DFT results

PET-MAD-S 1.6+D3(BJ) (machine-learned potential) gives CuInSnTeSe3 (space group P1, triclinic) a V/N of 27.7 Å3/atom.

PET-OMat-S+D3(BJ) (machine-learned potential) gives Ga4Se4TeS (space group Pmm2, orthorhombic) a V/N of 27.5 Å3/atom.

r²SCAN gives ScRuCoP2 (space group I-4m2, tetragonal) a V/N of 13.6 Å3/atom.

PBEsol gives SrRuAlO6 (space group P312, trigonal) a V/N of 12.9 Å3/atom.